Calculated properties

Crystal	Space group	Method	Result
Y4O2I3Br	Cm	r2SCAN+D3(BJ)	average distance from Br to its 3 nearest neighbors 2.917 Å; average distance from I to its 3 nearest neighbors 3.124 Å
ZnTa2Br6	C2/m	r2SCAN+D3(BJ)	average distance from Br to its 3 nearest neighbors 2.687 Å
IrLi2I2Br4	C2/m	r2SCAN+D3(BJ)	average distance from Br to its 3 nearest neighbors 2.608 Å; average distance from I to its 3 nearest neighbors 2.829 Å